compound  symmetry  case  functional  remark  result
ordered inverse spinel dizinc stannate  P4_122, no. 91  zirconium dopant on a tin site (Zr_Sn)  r2SCAN  -  net atomic charge of Zr from Bader analysis, defect charge state 0 2.65 e
(2×2)-O_fcc/Ir(111) at θ_O = 0.25  -  Cl atom (bonded to Ta, and to Ir of the surface; one of 2 alike) of intact adsorbed TaCl5, adsorption density 0.98 nm⁻²  r²SCAN ΔSCF on r²SCAN+rVV10 geometries  not checked against measurements; at best metastable, as a reacted form is lower; a bond of the surface opens  ΔEB(Cl 2p3/2) + Φ(adsorbate-free surface), relative to the average over 5 Cl bonded to Ta in gaseous TaCl5 -2.40 eV; initial-state part of the Cl 2p3/2 shift (relative to Cl bonded to Ta in gaseous TaCl5, a mean over 5 such atoms, after adding the adsorbate-free surface's work function) -0.02 eV; final-state (screening) part of the Cl 2p3/2 shift (relative to Cl bonded to Ta in gaseous TaCl5, a mean over 5 such atoms, after adding the adsorbate-free surface's work function) -2.38 eV
amorphous indium gallium zinc oxide with an atomic ratio of In:Ga:Zn = 1:3:6  -  Ga atom (bonded to 4 O at 1.85 to 1.91 Å), pristine, quenched model 6  HSE06 on r²SCAN geometries  such values missed their lab check; a learned potential made the glass  ⁷¹Ga NMR quadrupolar coupling parameter C_Q 28.6 MHz
bixbyite diindium trioxide  -  magnesium–titanium complex (Mg_In–Ti_In), charge +1, spin 1/2, on the In site with 6 O at a mean 2.18 Å and the In site with 6 O at a mean 2.19 Å, about C1 symmetry, nucleus: Mg with 6 O at 2.07 to 2.48 Å, part of the defect, 2.48 Å from the atom with the most spin  DD-PBE0 on HSE06 geometries  a lower, rearranged state exists; the isotropic part lacks core polarization  A_iso(²⁵Mg) 0.56 MHz; b(²⁵Mg) = (A∥ − a)/2 -0.16 MHz
amorphous In-Zn oxide (In:Zn = 1:3)  -  In atom (bonded to 6 O; 3.69 Å from the defect) at interstitial H (charge -1; as H on metal; nearest metals Zn at 1.6 Å, Zn at 1.7 Å, Zn at 2.0 Å, Zn at 2.6 Å and Zn at 3.4 Å)  r2SCAN  not checked against measurements; a learned potential made the glass; usually not the lowest form at this charge; without the cell's charged background, about 0.2 eV higher per unit of positive charge; with the core hole its sign may differ  initial-state chemical shift of the In 1s binding energy from its mean in the defect-free film 0.11 eV; initial-state In 1s core-level binding energy shift relative to the same atom in the defect-free structure 0.05 eV
reaction Ti(CH3NCH2)(N(CH3)2)3* → Ti(N(CH3)2)3* + CH3NCH2* on Si/Ti-terminated Ti5Si3(0001)  -  -  harmonic transition-state theory on RPBE//rev-vdW-DF2  the program warned about an electronic state; no saddle, as the path falls straight to the products  200 °C forward rate constant, log10(k/s⁻¹) 9.7; 300 °C forward rate constant, log10(k/s⁻¹) 10.1; 400 °C forward rate constant, log10(k/s⁻¹) 10.5; log10 kb (s⁻¹ per site, unit coverages) at 300 °C -0.1
Sn:ZrO2 in the antipolar Pbca phase, 6.25 cation% Sn  -  in-plane cell vectors of the polar phase's (001) plane scaled by +2% biaxial strain, own orientation of lowest energy, one special quasi-random Zr30Sn2O64 cell  r²SCAN+rVV10  not checked against measurements  energy difference from the polar Pca2_1 film, E − E_film(Pca2_1) -11.4 meV per formula unit
Hf0.5Zr0.5O2 + 12.5 at.% Sc (cation basis), orthorhombic Pbca, antipolar, with 3.12% of O sites empty to balance the dopant charge  -  in-plane cell vectors of the polar phase's (111) plane scaled by +2% biaxial strain, own orientation of lowest energy, one special quasi-random Hf14Zr14Sc4O62 cell  r²SCAN+rVV10  -  Bader charge of Sc (average) 2.13 e; Bader charge of Hf (average) 2.72 e; Bader charge of Zr (average) 2.69 e; Bader charge of O (average) -1.36 e
thermal ALD of Rh on Rh(211) from Rh(EtCp)(chd), then O3  -  doses: 10 Pa for 2 s then 100 Pa for 10 s, with 5 s purges, chd: 1,3-cyclohexadiene  a mean-field microkinetic model on optB88-vdW//rev-vdW-DF2 (worse than guessing on published processes)  this model missed its lab check; every site acts as a step edge in the model; the precursor already loosens a ligand as it lands; the model has no sink for the precursor's carbon, so any that stays limits growth; crowding rests on a rough rule; saturation is unsure, as dense layers rebuild the surface; near this end, the cycles swing, perhaps falsely, and their mean is taken  T_min of the ALD window (scan range 50–400 °C) 175 °C
SiH3Cl/iPr-dad-covered CoSi2(111) (Si-terminated, 0.7 iPr-dad/nm²)  -  1.49 nm² cell, iPr-dad: 1,4-diisopropyl-1,4-diazabutadiene  rev-vdW-DF2  this method missed its lab check on clean surfaces; the clean surface's cell may differ in width  weakening of adsorption relative to the clean surface (positive if weaker) -0.10 eV
slab model of the monoclinic Hf0.5Zr0.5O2 (-111) surface (P21/c, free-standing, 6 cation layers)  -  Hf and Zr in alternate planes, 2×1 cell, bare, doped with 1 Si for Hf per 88 Å² cell, dopants in the outermost cation layer  one-shot HSE06 on r²SCAN+rVV10 orbitals and geometries  not checked against measurements; the k-mesh can miss a band edge  ionization energy (IE) on the side nearer the dopant atoms 8.01 eV; ionisation energy of the far face 7.59 eV; electron affinity Eea of the film face nearer the dopant atoms 2.84 eV; E_vac − E_CBM at the far surface 2.42 eV; calculated band gap (counting any surface states) 5.16 eV
amorphous indium gallium zinc oxide with an atomic ratio of In:Ga:Zn = 1:1:2  -  O atom (bonded to 1 In, 1 Ga and 1 Zn; 3.33 Å from the defect) at an O vacancy holding one H (charge -1; as H on metal; the missing O was bonded to 1 In, 1 Ga and 2 Zn; nearest metals In at 1.7 Å, Zn at 2.1 Å, Zn at 2.2 Å, Ga at 2.6 Å and Ga at 3.5 Å)  LAK on r²SCAN geometries  such values missed their lab check; a learned potential made the glass; metals trap two of the electrons, and in HSE06 such forms are almost never as stable as charge +1  ¹⁷O quadrupolar coupling constant C_Q -3.08 MHz
amorphous In-Ga-Zn oxide (In:Ga:Zn = 3:1:1)  -  O atom (bonded to 2 In and 1 Ga; 2.41 Å from the defect) at an O vacancy holding one H (charge +1; as H on metal; the missing O was bonded to 3 In and 1 Zn; nearest metals In at 2.1 Å, In at 2.2 Å, Zn at 2.2 Å, In at 2.4 Å and Ga at 2.9 Å)  r2SCAN  such values missed their lab check; a learned potential made the glass  ¹⁷O quadrupolar coupling constant C_Q 6.30 MHz; electric field gradient asymmetry parameter 0.11
gas-phase formation of TaH3Cl2 and CH4 from TaH2(CH3)Cl2 and H2 by protonolysis  -  -  PW6B95-D3(BJ)//ωB97X-D3(BJ)  the same calculation in ωB97M-V missed its lab check on activation energies  ΔH‡ (298 K, singlet path, vs. separated reactants) 69.6 kJ mol⁻¹
zinc blende aluminium antimonide  -  sodium dopant on an aluminum site (Na_Al), q = -2  r²SCAN + T-matrix  not checked against measurements; the defect's scattering is probably a little low; a charged defect's resonance can depend on the cell's size  lowest frequency of resonant phonon scattering, identified from phase shifts, sharp or broad 1.2 THz
clean AlN(10-10)  -  Al atom (in C4H10AlO; bonded to O and C, and to 2 N of the surface) of reacted AlMe2(OiPr) (split into C4H10AlO (on Al and N) and CH3 (on Al)), adsorption density 0.59 nm⁻²  r²SCAN ΔSCF on r²SCAN+rVV10 geometries  its lab check passed, but had no case like this; its calibration, in a metal, may not carry over; other products may be lower  Al 2p3/2 core-level binding energy (CLBE, from the surface's pre-adsorption vacuum level, aligned to one measured peak) 78.94 eV
amorphous In-Zn mixed oxide with a molar In-to-Zn ratio of 5:1  -  O atom (bonded to 3 In; 3.15 Å from the defect) at an O vacancy (charge 0; the missing O was bonded to 2 In and 2 Zn; nearest metals In at 1.6 Å, Zn at 1.9 Å, In at 2.2 Å, Zn at 2.7 Å and In at 3.8 Å)  r2SCAN  such values missed their lab check; a learned potential made the glass; it may ionize in a larger cell  ¹⁷O quadrupolar coupling constant C_Q 2.73 MHz; electric field gradient asymmetry parameter 0.89
Hf0.5Zr0.5O2 + 6.25 at.% Pr (cation basis), orthorhombic Pbca, antipolar, with 1.56% of O sites empty to balance the dopant charge  -  σ = 0, single SQS configuration, Hf15Zr15Pr2O63  HSE06 on r²SCAN+rVV10 geometries  not checked against measurements; 4f levels left out  highest occupied state relative to that of the ferroelectric Pca2_1 phase (anion alignment) -0.06 eV; E_CBM − E_CBM(polar Pca21 phase), aligned at the anions 0.08 eV
bare Cu(110) surface  -  ordered monolayer of the thiol C18H38S (R-SH → RS* + ½ H2, R = octadecyl), 1-molecule cell, 5.58 molecules/nm²  BEEF-vdW on rev-vdW-DF2 geometries  not checked against measurements; without the metal adatoms that real thiolates bind; a thicker slab binds a little more weakly  average reaction energy per adsorbate (uncoated surface and gas as reference, negative = favourable) -1.94 eV
N3≡Ga• + OH near the polar-face SiO2/GaN interface  -  at a depth of 0.6 Å in GaN, measured from interface 1 between its Ga face (0001) and SiO2  HISS  one site in one model; a metastable level in HSE06; a lower structure may be missing; the passivant also bonds to other atoms; its depth differs with its charge; the same calculation in HSE06 missed its lab check  E(+2/+1) − EV, with EV of GaN 0.22 eV
Si(NHSiH3)(OH)2-NHSiH3 + 2 HF reaction in water (Si–N cleavage, silicon nitride cluster model)  -  3 extra explicit H2O, [preassociated etchant] = 1 M, associative mechanism  ωB97M-V/SMD//B3LYP-D4  this method missed its lab check; the change with temperature is unreliable; ωB97M-V's Si-N barriers are far below those from measured etch rates  ΔG‡ at 80 °C (maximum rise in G from the reactants or any prior minimum) 54.2 kJ mol⁻¹; decadic logarithm of the Eyring–Polanyi rate per bond in s⁻¹ at 80 °C with the pre-formed etchant complex at 1 mol dm⁻³ 4.8
reaction Ti(C6H6)2* → Ti(cyclo[CCHCHCHCHCH])(C6H6)* + H* on Si-terminated C54-TiSi2(111) precovered with 3.9 N(CH3)2 per nm²  -  simulation cell of 1.82 nm² in the surface plane  rev-vdW-DF2  this method missed its lab check on clean surfaces' barriers; the surface itself rearranges; the layer rearranges into a higher form than its reference, and a lower one may exist; the search may have missed a lower arrangement of the layer; it binds differently on the clean surface  TS energy shift, covered minus clean surface, gas-referenced 1.77 eV
gaseous CoH(cod)  -  name: (1,5-cyclooctadiene)hydridocobalt  G0W0@ωB97X-D3(BJ)//ωB97X-D3(BJ)  not checked against measurements; a ground state's spin is unsure  binding energy of occupied level 31 counted down from the HOMO, degenerate levels counted once 24.9 eV; binding energy of occupied level 32 counted down from the HOMO, degenerate levels counted once 26.4 eV
wurtzite beryllium monoxide  -  gallium dopant on a beryllium site (Ga_Be), defect charge -1, concentration 1e20 cm⁻³, carrier-phonon scattering not included  HSE06 (partly with r²SCAN force constants) + T-matrix and Boltzmann transport  the same calculation in r2SCAN missed its lab check on dopants that give free carriers; the defect's scattering is probably a little low  κL (⊥ c, 300 K) 112 W/mK; lattice thermal conductivity along the c axis at room temperature 121 W/mK
β-Si3N4(0001) with surface densities of 6.0 nm⁻² for NH2 and 6.0 nm⁻² for NH  -  band of the Si-N stretch of NH2 bonded to Si (mixed with the rock of NH2 bonded to Si; one mode per cell) at the reacting site after the step N-MoCl4* + NH3 → N-MoCl3(NH2)* + HCl (earlier: MoCl5 binds at N-H and loses Cl as HCl; one surface proton had also moved), lateral cell size 1.5 nm²  rev-vdW-DF2  not checked against measurements; the product may have lower forms  infrared band strength per cell for out-of-plane polarisation 0.1 km/mol
sapphire (aluminum(III) oxide)  -  carbon–chlorine complex (C_O–Cl_O), charge 0, spin 1/2, about C1 symmetry, nucleus: Al with 5 O at 1.78 to 2.03 Å and 1 Cl at 2.28 Å, 4.86 Å from the atom with the most spin  HSE06  the isotropic part lacks core polarization  smallest-magnitude principal component of A(²⁷Al) 18.2 MHz; ²⁷Al principal hyperfine constant Aii (middle in magnitude) 18.2 MHz; principal ²⁷Al hyperfine coupling of largest magnitude 24.5 MHz
aqueous cleavage of the Si-N bond of Si(OSi(OH)3)(OH)2-NHSiH3 (a cluster model of nitride with silica on it) by HO2⁻ (keeping its O-O bond)  -  explicit solvation by 3 further H2O, 1 mol dm⁻³ etchant, by an associative mechanism  r²SCAN-D4/SMD//B3LYP-D4  this method missed its lab check  Gibbs free energy change from the separated reactants to the product complex at 25 °C -47.0 kJ mol⁻¹
α-quartz SiO2(10-10) surface with 7.6 vicinal Si-OH groups per nm²  -  etch step (*O)3Si(OH) + HF(g) + HF(g) → (*O)2SiF(OH) + *OH + HF(g) (HF breaking the Si-O back bond, with a second HF as the proton's relay), periodic slab with a lateral area of 1.31 nm²  r²SCAN+rVV10  not checked against measurements; a better way to the gas may need less  energy required to desorb the volatile reaction product 0.81 eV
interstitial oxygen close to the interface of o-Hf0.5Zr0.5O2(100) with amorphous SiO2  -  1.2 Å past interface 1 into the amorphous SiO2, for q = +2 bound to 1 O + 1 Si, for q = -2 bound to 1 Hf + 1 Si  r2SCAN  one site in one model; includes a wider rearrangement of the stack; the defect moves or rebonds away from this site; its depth differs with its charge; the same calculation in HSE06 missed its lab check  position of the +1/0 level above the valence-band top of orthorhombic Hf0.5Zr0.5O2 0.95 eV
magnesium monoxide (MgO)  Fm-3m, no. 225  hafnium dopant on a magnesium site (Hf_Mg), spin magnetic moments of 1 and 2 μB in charge states +1 and 0, respectively  r2SCAN  -  generalized coordinate change ΔQ, charge states +1/0 1.44 amu^½ Å; largest atom displacement on changing charge state, +1/0 0.11 Å
Co(acac)3 adsorbed on Co/Si-terminated CoSi(100) precovered with 20.5 Co per nm²  -  1.56 nm² cell, acac: acetylacetonate  rev-vdW-DF2  -  Bader charge on the adsorbate (net) -1.35 e; change in surface work function after adsorption -1.37 eV; highest harmonic wavenumber of the adsorbate 3118 cm⁻¹
initially bare Si(100), with buckled dimers (p(2×2)), after adding 10.2 Cl per nm²  -  one impact of a neutral 35 eV Ar atom, incident along the normal, aimed at a point 0.1 Å from the highest Si atom, on a line that passes 1.85 Å from Cl 1.0 Å above the top and 0.10 Å from Si at the top, slab at 0 K, depths below the host's highest atom, negative above it  r²SCAN molecular dynamics  one trajectory, not a mean  rise in potential energy 1 fs into the simulation -0.02 eV; rise in potential energy 6 fs into the simulation 0.10 eV; rise in potential energy 11 fs into the simulation 1.02 eV; rise in potential energy 16.2 fs into the simulation 4.85 eV; rise in potential energy 22 fs into the simulation 14.22 eV; rise in potential energy 26.4 fs into the simulation 20.65 eV